Crystal	Symmetry	System	Theory	Remark	Surface energy [J/m²]
HgCs2Br(001) surface	Cmcm, orthorhombic	7.7 Å film	r2SCAN	-	0.18
Ru5Co	R32	(10-10) surface, 8.0 Å film	PBEsol	-	3.71
Sc4Pd2NiZn	R-3m	(11-20) surface, 4.6 Å film	r2SCAN	-	1.26
NiCo2Se4	C2/m	(010) surface, 5.3 Å film	r2SCAN	doubtful: it includes the strain energy of another functional's geometry	0.62
Zn2Ni3Hf(10-10) surface	P-3m1, trigonal	10.8 Å film	PBEsol	-	2.10
CuNi3Ti2(11-20) surface	P-3m1, trigonal	4.1 Å film	PBEsol	-	1.98
Ga2Ti2Y(100) surface	I4/mmm, tetragonal	4.0 Å film	PET-OMat-S (machine-learned potential)	-	1.43
Zr4CSb2As(11-20) surface	P-3m1, trigonal	5.4 Å film	HSE06	doubtful: it includes the strain energy of another functional's geometry	1.51
Ca2Au3Zn6	P-62m	(10-10) surface, 19.8 Å film	HSE06	doubtful: it includes the strain energy of another functional's geometry	0.94
GaNi7P2(100) surface	I4/mmm, tetragonal	3.6 Å film	HSE06	doubtful: it includes the strain energy of another functional's geometry	1.73
ordered CdS0.75Te0.25(11-20) surface	R3m, rhombohedral	10.6 Å film	BLYP+D3	doubtful: it includes the strain energy of another functional's geometry	0.56
Ta4AlSi	I422	(100) surface, 9.3 Å film	HSE06	doubtful: it includes the strain energy of another functional's geometry	3.20
Ta8Au	I4/mmm	(001) surface, 3.4 Å film	PBEsol	-	2.89
Al3Ni2Ru3Ti2(100) surface	C2/m, monoclinic	11.9 Å film	MACE-MPA-0 (machine-learned potential)	-	2.33
Zn2AuTi(110) surface	F-43m, cubic	6.6 Å film	r2SCAN+SOC	doubtful: it includes the strain energy of another functional's geometry	1.40
CrLiCs2Br6(10-10) surface	P-3m1, trigonal	12.9 Å film	r2SCAN	-	0.12
TlFeBr4	Pnna	(001) surface, 15.2 Å film	HISS	not the ground state; doubtful: it includes the strain energy of another functional's geometry	0.03
PtRh(101) surface	P4/nmm, tetragonal	10.2 Å film	r2SCAN	-	2.25
TiSiO4(010) surface	Cmmm, orthorhombic	6.3 Å film	rigid-ion Morse (force field)	-	1.53
Ru6Hf2C(111) surface	Fm-3m, cubic	18.3 Å film	HISS	doubtful: it includes the strain energy of another functional's geometry	2.89
YZn2Sn2	Cmcm	(001) surface, 4.3 Å film	optPBE-vdW	doubtful: it includes the strain energy of another functional's geometry	0.82
HfBaSe3(001) surface	Cmcm, orthorhombic	13.0 Å film	PET-MAD-S 1.6 (machine-learned potential)	-	0.45
Pt2CuIn	I4/mmm	(100) surface, 8.1 Å film	MS0	doubtful: it includes the strain energy of another functional's geometry	1.73
Co3Ag2Cu2	R3m	(11-20) surface, 5.2 Å film	r2SCAN	-	1.49